{"compound": "(11-20)-oriented CuPt-ordered InGaAs2 surface", "system": "terminated by InGaAs2 over InGaAs2", "method": "r2SCAN+rVV10", "displacement of surface gallium atoms away from the middle of the slab [Å]": -0.57, "displacement of surface indium atoms away from the middle of the slab [Å]": -0.35}
{"compound": "(001)-oriented Fe6GeSi surface", "space_group": "P4/mmm, tetragonal", "system": "terminated by a half-occupied layer of FeGe over 2 Fe", "method": "r2SCAN", "displacement of surface iron atoms away from the middle of the slab [Å]": -0.14, "displacement of surface germanium atoms away from the middle of the slab [Å]": -0.01}
{"compound": "(01-12)-oriented GaCr(BO3)2 surface", "space_group": "R-3, rhombohedral", "system": "terminated by a half-occupied layer of B2O2 over 2 O", "method": "r2SCAN+U", "displacement of surface boron atoms away from the middle of the slab [Å]": -0.56, "displacement of surface oxygen atoms away from the middle of the slab [Å]": -0.17}
{"compound": "Ca2Pd3Ge", "space_group": "R-3m", "system": "(01-12) surface, ending in half a plane of PdGe over Ca", "method": "r2SCAN", "displacement of surface germanium atoms away from the middle of the slab [Å]": -0.25, "displacement of surface palladium atoms away from the middle of the slab [Å]": -0.16}
{"compound": "Zr3Ru4In", "space_group": "R-3m", "system": "(01-12) surface, ending in half a plane of Zr over 2 Ru", "method": "r2SCAN", "displacement of surface zirconium atoms away from the middle of the slab [Å]": -0.26}
{"compound": "(001)-oriented TaS5 surface", "space_group": "P2_1/m, monoclinic", "system": "terminated by 2 S over S", "method": "r2SCAN+rVV10", "displacement of surface sulfur atoms away from the middle of the slab [Å]": 0.01}
{"compound": "(111)-oriented L12 PdCu3 surface", "system": "terminated by PdCu3 over PdCu3", "method": "r2SCAN", "displacement of surface copper atoms away from the middle of the slab [Å]": -0.05, "displacement of surface palladium atoms away from the middle of the slab [Å]": 0.01}
{"compound": "(001)-oriented SrPd2As2 surface", "space_group": "I4/mmm, tetragonal", "system": "terminated by a half-occupied layer of Sr over As", "method": "r2SCAN", "displacement of surface strontium atoms away from the middle of the slab [Å]": -0.30}
{"compound": "(101)-oriented SrMgAsF surface", "space_group": "P4/nmm, tetragonal", "system": "terminated by As over MgF", "method": "r2SCAN", "displacement of surface arsenic atoms away from the middle of the slab [Å]": 0.05}
{"compound": "(10-11)-oriented Ag6ZrF12 surface", "space_group": "R-3, rhombohedral", "system": "terminated by F over AgF", "method": "r2SCAN", "displacement of surface fluorine atoms away from the middle of the slab [Å]": -0.14}
{"compound": "orthorhombic-I ZrO2", "space_group": "Pbca", "system": "(001) surface, ending in O over O and Zr", "method": "r2SCAN", "displacement of surface oxygen atoms away from the middle of the slab [Å]": -0.19}
{"compound": "(001)-oriented CuAu-I GaAlAs2 surface", "system": "terminated by a half-occupied layer of Ga over As", "method": "r2SCAN", "displacement of surface gallium atoms away from the middle of the slab [Å]": -1.20}
{"compound": "(001)-oriented K6ZnBi5 surface", "space_group": "Pmmn, orthorhombic", "system": "terminated by K over 2 Bi and 2 K", "method": "r2SCAN+rVV10", "displacement of surface potassium atoms away from the middle of the slab [Å]": -0.37}
{"compound": "(100)-oriented LaRhIn5 surface", "space_group": "P4/mmm, tetragonal", "system": "terminated by a half-occupied layer of In over LaRhIn2", "method": "r2SCAN", "displacement of surface indium atoms away from the middle of the slab [Å]": -0.08}
{"compound": "(11-22)-oriented SrPdWO6 surface", "space_group": "P312, trigonal", "system": "terminated by a half-occupied layer of O over O, a half-occupied layer of O and SrPdW", "method": "r2SCAN", "displacement of surface oxygen atoms away from the middle of the slab [Å]": 0.14}
{"compound": "(0001)-oriented CdZr4(PO4)6 surface", "space_group": "R-3, rhombohedral", "system": "terminated by Zr over 3 O", "method": "r2SCAN", "displacement of surface zirconium atoms away from the middle of the slab [Å]": -0.61}
{"compound": "Y3Ir", "space_group": "Pnma", "system": "(001) surface, ending in 2 Y over Y", "method": "r2SCAN", "displacement of surface yttrium atoms away from the middle of the slab [Å]": -0.06}
{"compound": "Sc5S7", "space_group": "C2/m", "system": "(101) surface, ending in S over S, S and Sc", "method": "r2SCAN", "displacement of surface sulfur atoms away from the middle of the slab [Å]": -0.21}
{"compound": "(0001)-oriented ilmenite-type magnesium metastannate surface", "system": "terminated by Mg over 3 O", "method": "r2SCAN", "displacement of surface magnesium atoms away from the middle of the slab [Å]": -0.55}
{"compound": "Zr3IrS", "space_group": "Cmcm", "system": "(100) surface, ending in Zr3IrS over Zr3IrS", "method": "r2SCAN", "displacement of surface iridium atoms away from the middle of the slab [Å]": -0.04, "displacement of surface sulfur atoms away from the middle of the slab [Å]": 0.19}
{"compound": "(110)-oriented ZrNi4Ag surface", "space_group": "F-43m, cubic", "system": "terminated by a half-occupied layer of Ni over ZrNi2Ag", "method": "r2SCAN", "displacement of surface nickel atoms away from the middle of the slab [Å]": -0.17}
{"compound": "(0001)-oriented SmPdSb surface", "space_group": "P6_3/mmc, hexagonal", "system": "terminated by a half-occupied layer of Sm over PdSb", "method": "r2SCAN", "displacement of surface samarium atoms away from the middle of the slab [Å]": -0.45}
{"compound": "(110)-oriented perovskite copper selenite surface", "system": "terminated by O over Se, O, O and 2 Cu", "method": "r2SCAN", "displacement of surface oxygen atoms away from the middle of the slab [Å]": -0.08}
{"compound": "Pt (platinum)", "space_group": "Fm-3m, cubic", "system": "(110)-oriented surface, terminated by Pt over Pt", "method": "r2SCAN", "displacement of surface platinum atoms away from the middle of the slab [Å]": -0.14}